Simulation summary

monoclinic HfO$_2$ (P2$_1$/c), Ta-Mg pair (TaHf–MgHf), charge 0, spin 1/2, about C1 symmetry, nucleus: Ta with 7 O at 1.88 to 2.27 Å, part of the defect, 3.72 Å from the atom with the most spin by PBEsol on HSE06 geometries (remark: transition-metal guests' couplings missed their lab check; this charge is never the stable one; the isotropic part lacks core polarization) => anisotropic hf constant b(¹⁸¹Ta) (defined by A∥ = a + 2b) -0.21 MHz
bare β-Ga2O3(010), ordered monolayer of the alcohol C10H5F17O (R-OH → RO* + H*, R = 1H,1H,2H,2H-perfluorodecyl, H* on a surface anion) by r²SCAN+rVV10 on rev-vdW-DF2 geometries (remark: this kind of calculation missed its lab check; at one density or more, includes a rearrangement of the surface) => surface coverage giving the lowest energy per molecule, out of 1.46 and 2.91 1.46 molecules/nm²
AlAs$_8$Ga$_7$ (F-43m), Bi-for-Ga substitution (BiGa), an ordered alloy, on the 4a site with 4 As neighbours at a mean 2.46 Å, with the pure elements as reservoirs by HSE06 (remark: not checked against measurements) => formation energy for E$_F$ in the middle of the band gap 2.63 eV, lowest-formation-energy charge state at midgap 1 e, formation energy in the +2 charge state with the Fermi level at the valence band maximum 1.49 eV, formation energy in the +1 charge state with the Fermi level at the valence band maximum 1.89 eV, formation energy in the 0 charge state with the Fermi level at the valence band maximum 2.78 eV
AlN(0001) slab with three F adatoms per four first-layer Al atoms, surface Al atom (bonded to 3 N and F; 1.8 Å below the adsorbate-free surface's top heavy atom; one of 2 alike) beside intact adsorbed HBr, coverage 1.00 per nm² by PBEsol ΔSCF on r²SCAN+rVV10 geometries (remark: its lab check passed, but had no case like this; the slab has an unscreened polarization field; the slab's own field lowers the top's lines by roughly 0.55 eV against the substrate's; at best metastable, as a reacted form is lower; a bond of the surface opens) => Al 2p3/2 binding energy shift relative to the substrate peak 0.86 eV
amorphous In-Ga-Zn-O (In:Ga:Zn = 1:1:4), Zn atom (neighbours O at 1.91, 2.03 and 2.04 Å; H at 1.73 Å; nearest metal In at 3.13 Å; 1.58 Å from the defect) at an O vacancy holding one H (charge 0; as H on metal; the missing O was bonded to 1 In and 2 Zn; nearest metals Zn at 1.6 Å, In at 2.1 Å, In at 2.5 Å, Ga at 3.0 Å and Zn at 3.0 Å) by r2SCAN (remark: not checked against measurements; a learned potential made the glass; the isotropic part lacks core polarization; this form is never the stable one in HSE06) => zinc-67 isotropic hyperfine constant -9.5 MHz, smallest-magnitude ⁶⁷Zn A-tensor principal component -7.3 MHz, intermediate-magnitude ⁶⁷Zn A-tensor principal component -9.3 MHz, largest-magnitude principal value of the ⁶⁷Zn hyperfine tensor -11.9 MHz
thermal ALD of Ru on Ru(10-15) using Ru(DMPD)2 and H$_2$, doses: 10 Pa for 2 s then 100 Pa for 10 s, with 5 s purges, dmpd: 2,4-dimethylpentadienyl by a mean-field microkinetic model on optB88-vdW//rev-vdW-DF2 (worse than guessing on published processes) (remark: this model missed its lab check; every site acts as a step edge in the model; the precursor already loosens a ligand as it lands; the model has no sink for the precursor's carbon, so any that stays limits growth; no sign that the precursor is stable; near this end, a gap in growth may be false, as a full layer can jam in the model) => ALD process window, max. temperature (50–400 °C scanned) 50 °C
dissociative electron attachment to gas-phase SnCl$_4$(NH$_3$) giving SnCl$_3$(NH$_3$)⁻ (a weakly bound complex of fragments) + Cl by CCSD(T)//ωB97X-D3(BJ) (remark: not checked against measurements) => thermodynamic threshold energy at 0 K -0.22 eV
P vacancy near the interface of Al$_2$O$_3$ on InP(001) with In surface termination, 2.0 Å into the InP from interface 1, the upper cation-terminated (001) face of InP against Al2O3, at a site bonded to 4 In by HISS (remark: one site in one model; one charge is only metastable; includes a wider rearrangement of the stack; the same calculation in HSE06 missed its lab check) => ε(+2/+1) − E$_{VBM}$, InP -0.46 eV
Y$_2$O$_3$ in its bulk form (Ia-3), etch reaction 1/2 Y2O3(s) + 3 HCl(g) + DME(g) → YCl3(DME)(g) + 1.5 H2O(g) (DME = 1,2-dimethoxyethane) by HSE06-D3(BJ)//r²SCAN+rVV10 (remark: only r2SCAN+rVV10 has a lab check's verdict) => energy of the overall reaction per atom removed -0.79 eV
amorphous In-Ga-Zn oxide (In:Ga:Zn = 2:3:1), O atom (bonded to 3 In and 1 Ga; to 2 In and 1 Ga without the defect; 3.40 Å from the defect) at an O vacancy (charge +2; the missing O was bonded to 1 In and 2 Ga; nearest metals In at 2.0 Å, Ga at 2.3 Å, Ga at 2.5 Å, Ga at 3.5 Å and Ga at 3.7 Å) by r2SCAN (remark: not checked against measurements; a learned potential made the glass; includes a lasting rearrangement of the glass; without the cell's charged background, about 0.2 eV higher per unit of positive charge; with the core hole its sign may differ) => initial-state O 1s core-level binding energy shift relative to the O average in the defect-free film 0.54 eV, initial-state chemical shift of the O 1s XPS binding energy from the same atom's defect-free value 0.24 eV
the aqueous conversion of [MoO3(C6H5O)(OH)]²⁻ (distorted trigonal bipyramidal, singlet, ligand bound by 1 phenolic O) to [MoO3(C6H5O)(OH)]²⁻ (trigonal bipyramidal, singlet, ligand bound by 1 phenolic O), ligand, in any protonation state: phenolate by LC-ωPBE-D3(BJ)/SMD//B3LYP-D4 with no outer waters (remark: not checked against measurements) => change in standard Gibbs free energy at 25 °C 13.7 kJ mol⁻¹
InGaZnO$_4$ with an amorphous structure, one Kr atom, at one cell's lowest site, centred 1.2 Å from the nearest atom of the undisturbed glass, closest contact Kr to O 2.70 Å, at rest by r²SCAN+rVV10 (remark: a learned potential made the glass; bonds of the glass change) => highest harmonic frequency from the guest-only partial Hessian 160 cm⁻¹, 2nd largest harmonic wavenumber of the guest species with the host immobilized 140 cm⁻¹, 3rd highest harmonic normal-mode frequency of the gas species with the glass network fixed 90 cm⁻¹
amorphous In-Ga-Zn-O (In:Ga:Zn = 2:1:3), O atom (bonded to 2 In and 1 Zn; 3.36 Å from the defect) at an O vacancy (charge 0; the missing O was bonded to 2 In and 2 Zn; nearest metals In at 1.6 Å, Zn at 1.8 Å, In at 2.3 Å, Zn at 2.5 Å and Zn at 3.4 Å) by r2SCAN (remark: such values missed their lab check; a learned potential made the glass) => ¹⁷O QCC (C_Q) 4.97 MHz, η (EFG) 0.56
silicon (100)-(2×1) surface, dimer dangling bonds each saturated by one H, reaction Si-H* + VO(OiPr)3 → Si-VO(OiPr)2* + iPrOH (ligand exchange on a hydrogen-ended surface), 1.18 nm² cell by HSE06-D3(BJ)//r²SCAN+rVV10 (remark: not checked against measurements; crowded by its periodic images) => energy barrier measured from the adsorbed state 1.49 eV, ΔE‡ measured from the infinitely separated reactants 0.62 eV, reverse activation barrier measured from the adsorbed final state 0.58 eV, maximum uphill energy along the full pathway through desorption, from any state to any later one 1.49 eV
gas-phase reaction MoF$_5$ + HCOOH → Mo(HCOO)F$_4$ + HF by ωB97X-D3(BJ) => activation entropy ΔS‡ at 298 K and 1 bar for the doublet pathway from isolated reactants -170.5 J/(mol K), vibrational zero-point component of Δ‡H on the doublet PES referenced to the separated reactants 0.7 kJ mol⁻¹
O adsorbed on clean Nb(110), coverage 1.1 nm⁻², 0.92 nm² cell by r²SCAN+rVV10 => avg. Bader partial charge prior to modification, surface Nb binding 1 added O -0.10 e, q_Nb from Bader analysis, averaged over surface Nb with 1 bonded added O, after modification 0.37 e, starting mean length of the surviving Nb–Nb back bonds at surface Nb to which 1 added O will be bonded 2.827 Å, avg. Nb-Nb back bond length, modified surface, intact bonds, surface Nb with 1 added O 2.884 Å
InAlP2 (P-4m2) with Zn on 3.12% of the In sites (3.4×10²⁰ cm⁻³), ordered alloy, periodic array of neutral dopants, at the undoped r2SCAN lattice, site symmetry -42m by r2SCAN (remark: not checked against measurements) => mean Zn nearest-neighbour bond length 2.401 Å, off-site displacement of the zinc atom 0.00 Å, average nearest-neighbor distance of the replaced atom in the undoped crystal 2.538 Å
TS of H$_3$O⁺-assisted aqueous acid hydrolysis of the Al–N bond in the Al(NH$_2$)$_2$(NH$_3$)–NHAl(NH$_2$)$_2$(NH$_3$) cluster model of AlN, 3 further explicit waters, etchant at 1 mol/L, hydrolysis; at this point: Al-N breaks by ωB97M-V/SMD//B3LYP-D4 => Wiberg bond index of the Al–N bond to the leaving group 0.12, IAO partial charge of the central Al 1.44 e, IAO charge q(N) of the leaving atom -1.05 e
Al$_2$O$_3$/As-terminated GaAs(001), As dangling bond (backed by two Ga) (charge +1; 0.8 Å into the GaAs from the interface; nearest its centre are As at 0.0 Å, Ga at 2.5 Å and As at 2.5 Å) in a stack by PBEsol on HSE06 geometries (remark: atoms' shifts narrowly missed their lab check; one small model of the interface) => initial-state shift in the 3d binding energy of one arsenic atom caused by the defect centered 4.0 Å away 0.20 eV, initial-state shift in the 3d binding energy of one arsenic atom caused by the defect centered 4.2 Å away 0.19 eV, initial-state shift in the 2p binding energy of one aluminum atom caused by the defect centered 4.2 Å away 0.25 eV, initial-state shift in the 2p binding energy of one gallium atom caused by the defect centered 4.2 Å away 0.40 eV, initial-state shift in the 2p binding energy of one aluminum atom caused by the defect centered 4.3 Å away 0.17 eV
TiSi2 (Cmcm), free-standing 0.8 nm thick (110) film, 14 atomic layers, both faces Si-terminated and cut 0.40 Å above the next Si layer by RPBE on rescaled r²SCAN geometries (remark: not checked against measurements) => energy per atom relative to the bulk crystal at 0 K (excess atoms referenced to diamond-structure Si) 0.359 eV per atom, excess energy normalized by nominal surface area (T = 0 K, extra atoms referred to diamond-phase Si) 1.59 J m-2
m-O$_2$Zr, Os-for-Zr substitution (OsZr), charge -1, spin 1/2, about C1 symmetry, nucleus: O with 3 Zr at 2.09 to 2.15 Å, 2.74 Å from the atom with the most spin by r²SCAN on HSE06 geometries (remark: in a test radical the isotropic part was over 25% off the all-electron value) => ¹⁷O A$_{iso}$ -32.6 MHz, ¹⁷O anisotropic HFCC A$_{aniso}$ (A∥ = A$_{iso}$ + 2A_aniso) -6.51 MHz
hydroxylated α-Al2O3(0001), with 15.3 bridging OH per nm², band of the O-H stretch of hydrogen-bonded OH bonded to two Al (the higher in wavenumber of 2 such; 3 modes per cell) at the reacting site after the step O-H* + Si(nPr)Cl3 → O-Si(nPr)Cl2* + HCl, 1.4 nm² cell by PBEsol (remark: such values missed their lab check in r2SCAN+rVV10; the product may have lower forms) => ω$_{harm}$ (intensity-weighted mean) 3562 cm⁻¹
Nb$_2$O$_5$ with an amorphous structure, one N2 molecule, at one cell's lowest site, centred 2.4 Å from the nearest atom of the undisturbed glass, closest contact N to O 2.61 Å by PBE0-D3(BJ) on r²SCAN+rVV10 geometries (remark: not checked against measurements; a learned potential made the glass) => insertion energy (from the gas phase, negative when bound) 0.02 eV
amorphous In-Zn-O with In:Zn = 5:1, In atom (bonded to 6 O; 2.53 Å from the defect) at interstitial H (charge +1; as a hydroxyl; nearest metals Zn at 2.3 Å, Zn at 2.3 Å, In at 2.5 Å, In at 2.6 Å and In at 2.7 Å) by r2SCAN (remark: not checked against measurements; a learned potential made the glass; without the cell's charged background, about 0.2 eV higher per unit of positive charge; with the core hole its sign may differ) => initial-state In 1s core-level binding energy shift relative to the In average in the defect-free film -0.34 eV, initial-state chemical shift of the In 1s XPS binding energy from the same atom's defect-free value 0.31 eV
amorphous In-Ga-O with In:Ga = 3:1, O atom (bonded to 3 In and 1 Ga; 2.98 Å from the defect) at an O vacancy holding one H (charge -1; as H on metal; the missing O was bonded to 2 In and 2 Ga; nearest metals Ga at 1.8 Å, In at 2.3 Å, In at 2.6 Å, Ga at 3.4 Å and Ga at 3.5 Å) by HSE06 on r²SCAN geometries (remark: such values missed their lab check; a learned potential made the glass; the structure isn't a minimum in HSE06; it may ionize in a larger cell; metals trap two of the electrons, and in HSE06 such forms are almost never as stable as charge +1; includes a lasting rearrangement of the glass) => ¹⁷O QCC (C_Q) -3.34 MHz
atomic Ni adsorbed on Ni/Si-terminated NiSi(010) (axes b < a < c) by rev-vdW-DF2 (remark: this method missed its lab check) => ΔE$_{form}$ vs. Ni(s) -0.43 eV
18.8 O per nm² adsorbed on Ge(100)-(2×1) with both atoms of every dimer singly capped by Cl, 1.28 nm² cell by r²SCAN+rVV10 (remark: a rebuilt layer, which a real surface needn't reach; this method missed its lab check on level shifts) => modification-induced vacuum level shift, measured against the potential deep inside the slab -0.19 eV
interstitial O near the interface of SiO2 on Si3N4, 1.4 Å into the amorphous Si3N4 from interface 2, bonded to 2 Si at charge +2, bonded to 2 Si at charge -2 by HSE06 (remark: one site in one model; its depth differs with its charge) => spin-only total magnetic moment of the supercell, charge state -1 1 μB, nearest-neighbour distance of the O atom (O–Si), q = -1 1.599 Å, IAO charge of the O atom, charge state -1 -0.92 e, largest atomic Hirshfeld spin population, on N, charge state -1 0.63 μB
complexation equilibrium [Sn(C$_2$H$_3$N$_3$)(H$_2$O)$_3$]²⁺ + C$_2$H$_3$N$_3$ ⇄ [Sn(C$_2$H$_3$N$_3$)$_2$(H$_2$O)$_3$]²⁺ in water, ligand, in any protonation state: 1,2,4-triazole by DLPNO-CCSD(T)/CBS//B3LYP-D4 plus ωB97M-V/SMD solvation with no outer waters (remark: the same calculation in ωB97M-V/SMD missed its lab check; the method's mean absolute error on like measurements is 9.5 log units) => log₁₀ K$_{bind}$ (25 °C) -1.4
amorphous Ga-Zn-O with Ga:Zn = 5:1, O atom (bonded to 3 Ga; 3.58 Å from the defect) at interstitial H (charge +1; as a hydroxyl; nearest metals Ga at 2.5 Å, Ga at 2.6 Å, Ga at 3.1 Å, Ga at 3.4 Å and Ga at 3.5 Å) by r2SCAN (remark: not checked against measurements; a learned potential made the glass; without the cell's charged background, about 0.2 eV higher per unit of positive charge; with the core hole its sign may differ) => initial-state O 1s core-level binding energy shift relative to the O average in the defect-free film -0.33 eV, initial-state chemical shift of the O 1s XPS binding energy from the same atom's defect-free value 0.21 eV
Al (Fm-3m), randomly distributed substitutional W on Al sites, 2.9 per 100 lattice sites by PBEsol => density of states at the Fermi level 0.40 states/(eV atom)
antipolar Pbca phase of HfO$_2$ with La and V substituted on 3.12% and 3.12% of the cation sites, respectively, stress-free, one quasi-random Hf30LaVO64 cell by r²SCAN+rVV10 => ECN of La 6.8, mean bond length at La sites 2.367 Å, ECN of Hf 6.8, mean bond length at Hf sites 2.133 Å, ECN of V 5.0, mean bond length at V sites 1.907 Å